First-principles data

NbCoRhZn in F-43m; r²SCAN; perceptual lightness L*: 79; color coordinate a*: -1; CIELAB yellow-blue coordinate b*: -2; chroma C*: 3
tetragonal GaZn2Rh4Si in P4/mmm; r²SCAN; perceptual lightness L*: 76; color coordinate a*: 0.00; CIELAB yellow-blue coordinate b*: 0.00; chroma C*: 0.00